First-principles data

- orthorhombic La3Sn5 in Cmcm: DFT (PBE) total magnetic moment per atom 0.0 μB per atom